Compound	Case	Theory	Remark	Change in the electrostatic potential discontinuity, top-side minus bottom-side vacuum [mV]	Reversible 2D polarisation P⊥ (half the absolute change in perpendicular dipole moment per unit area) [pC/m]	Peak interlayer shear stress (out of AbBcA BaAcB stacking) [MPa]
bilayer of α-In2Se3-type Al2Te3 (fourfold side down) sliding from AbBcA BaAcB to AbBcA CbBaC stacking	stacking order: bottom → top, anions: uppercase	DFT-LDA	not checked against measurements; rough, as the gap is nearly or fully closed	31.7	0.140	315